DFT results

cesium manganese triiodide in P6_3/mmc, No. 194 by PBEsol -> calculated minimum direct band gap 1.604 eV